DFT results

WSeTe (P3̄m1), +2% biaxial strain in the (0001) plane, other dimensions held by SevenNet-0+D3(BJ) (machine-learned potential) → strain energy 9.817 meV atom⁻¹, avg. in-plane stress (+ = tension) 3.347 GPa
carborundum (SiC) (P3m1), -2.4% biaxial strain in the (10-10) plane by PBEsol → strain energy 21.67 meV atom⁻¹, avg. in-plane stress (+ = tension) -14.22 GPa
niobium hafnium oxide NbHf₃O₈ (P2/m), +3% uniaxial strain along [010], other dimensions held by r2SCAN → strain energy 15.00 meV atom⁻¹, uniaxial stress (tension positive) 12.95 GPa
MoReS4, sheet, +2.4% biaxial strain in its plane by MACE-MPA-0 (machine-learned potential) → strain energy 21.02 meV atom⁻¹, avg. in-plane σ2D (tension > 0) 4.407 N/m
yttrium hafnium titanium oxide Y₂HfTiO₇ (Cm), +1% biaxial strain in the (100) plane by PET-OMAD-S (machine-learned potential) → strain energy 1.109 meV atom⁻¹, avg. in-plane stress (+ = tension) 1.203 GPa
HfGeTi2O8 (P2), +1.2% biaxial strain in the (001) plane by PBEsol → strain energy 2.900 meV atom⁻¹, avg. in-plane stress (+ = tension) 3.443 GPa
Na-Gd-Ga compound NaGdGa₆ (P4/mmm), -4.5% biaxial strain in the (110) plane by CHGNet 0.3.0 (machine-learned potential) → strain energy 8.694 meV atom⁻¹, avg. in-plane stress (+ = tension) -1.742 GPa
theta-TaN (P-6m2), -2% biaxial strain in the (0001) plane by MACE-MPA-0 (machine-learned potential) → strain energy 22.21 meV atom⁻¹, avg. in-plane stress (+ = tension) -16.63 GPa
ordered Cd₀.₅Zn₀.₅O (P3m1), +4.5% biaxial strain in the (0001) plane by SevenNet-0+D3(BJ) (machine-learned potential) → strain energy 22.36 meV atom⁻¹, avg. in-plane stress (+ = tension) 5.187 GPa
ordered Hf₀.₅Ti₁.₅N (Pmn2₁), +2.4% biaxial strain in the (001) plane, other dimensions held by PET-OMAD-S (machine-learned potential) → strain energy 19.91 meV atom⁻¹, avg. in-plane stress (+ = tension) 9.912 GPa
ordered Ta₀.₈Nb₀.₂C (R3̄m), -3% uniaxial strain along [0001], other dimensions held by SevenNet-0 (machine-learned potential) → strain energy 13.92 meV atom⁻¹, uniaxial stress (tension positive) -13.39 GPa
TiSi₄C₅ (R3m), +2.4% biaxial strain in the (11-20) plane, other dimensions held by PBE → strain energy 19.07 meV atom⁻¹, avg. in-plane stress (+ = tension) 11.11 GPa
rubidium cesium scandium fluoride Rb₂CsScF₆ (I4/m), -1.2% biaxial strain in the (110) plane by LDA → strain energy 1.469 meV atom⁻¹, avg. in-plane stress (+ = tension) -1.046 GPa
copper monobromide-IV, +1.5% biaxial strain in the (001) plane by r2SCAN+D3(BJ) → strain energy 1.201 meV atom⁻¹, avg. in-plane stress (+ = tension) 0.692 GPa
ordered Mg₀.₅Cd₀.₅Ga₂O₄ (F4̄3m), +1% uniaxial strain along [110] by MACE-MPA-0 (machine-learned potential) → strain energy 0.593 meV atom⁻¹, uniaxial stress (tension positive) 1.672 GPa
tantalum niobium carbide TaNbC (P3m1), +2% uniaxial strain along [1-100], other dimensions held by PET-OMAD-S (machine-learned potential) → strain energy 6.302 meV atom⁻¹, uniaxial stress (tension positive) 7.167 GPa
BiF3 (Pnma), -1% biaxial strain in the (001) plane by PBEsol → strain energy 1.280 meV atom⁻¹, avg. in-plane stress (+ = tension) -1.210 GPa
LaPbAlNbO₆ (F4̄3m), -1% biaxial strain in the (111) plane by PET-OMat-S (machine-learned potential) → strain energy 1.144 meV atom⁻¹, avg. in-plane stress (+ = tension) -2.035 GPa
ZrHfO4 (P-4m2), -1% biaxial strain in the (001) plane by PBEsol → strain energy 4.415 meV atom⁻¹, avg. in-plane stress (+ = tension) -6.124 GPa
ruthenium tetraoxide (RuO₄) (P4̄3n), -1.2% biaxial strain in the (111) plane by r2SCAN+D3(BJ) → strain energy 0.879 meV atom⁻¹, avg. in-plane stress (+ = tension) -0.488 GPa
BiSb₃Se₃Te₃, two-dimensional crystal, +2.4% biaxial strain in its plane by MACE-MPA-0 (machine-learned potential) → strain energy 6.766 meV atom⁻¹, avg. in-plane σ2D (tension > 0) 1.329 N/m
GeSi15 (P3m1), +3.6% shear strain between [0001] and [11-20] by CHGNet 0.3.0 (machine-learned potential) → strain energy 2.351 meV atom⁻¹, shear stress τ 0.910 GPa
ordered In₀.₇₅Ga₀.₂₅Se₀.₅S₀.₅ (P3m1), -1.5% biaxial strain in the (0001) plane by PET-OMAD-S+D3(BJ) (machine-learned potential) → strain energy 3.472 meV atom⁻¹, avg. in-plane stress (+ = tension) -1.504 GPa
cubic indium monophosphide (F4̄3m), +1% biaxial strain in the (001) plane by PBEsol → strain energy 1.158 meV atom⁻¹, avg. in-plane stress (+ = tension) 0.872 GPa
chalcostibite-type copper antimony diselenide, -3% biaxial strain in the (010) plane by PW91 → strain energy 10.39 meV atom⁻¹, avg. in-plane stress (+ = tension) -2.243 GPa
BaCaAu2Si2 (Pmm2), -4.5% uniaxial strain along [001], other dimensions held by PET-OMAD-S (machine-learned potential) → strain energy 20.87 meV atom⁻¹, uniaxial stress (tension positive) -6.662 GPa
trimanganese tellurate (Mn₃TeO₆) (R3̄), +0.5% uniaxial strain along [11-20] by MACE-MPA-0 (machine-learned potential) → strain energy 0.132 meV atom⁻¹, uniaxial stress (tension positive) 0.662 GPa
wurtzite GaSb (P63mc), +1% biaxial strain in the (0001) plane, other dimensions held by PET-OMAD-S+D3(BJ) (machine-learned potential) → strain energy 2.257 meV atom⁻¹, avg. in-plane stress (+ = tension) 1.268 GPa
ordered ZnS₀.₅Se₀.₅ (P4̄m2), +1% biaxial strain in the (001) plane by CHGNet 0.3.0+D3(BJ) (machine-learned potential) → strain energy 0.406 meV atom⁻¹, avg. in-plane stress (+ = tension) 0.386 GPa
ordered CsAuBr₁.₅Cl₁.₅ (Fmm2), -3.6% biaxial strain in the (100) plane by PBE (remark: doubtful) → strain energy 7.106 meV atom⁻¹
titanium niobium nickel silicide Ti₅Nb₂NiSi₈ (Pm), -1% biaxial strain in the (001) plane by PET-OMat-S (machine-learned potential) → strain energy 2.295 meV atom⁻¹, avg. in-plane stress (+ = tension) -1.857 GPa
MgSnN2 (R3m), +1% biaxial strain in the (11-20) plane by PBEsol → strain energy 1.943 meV atom⁻¹, avg. in-plane stress (+ = tension) 2.362 GPa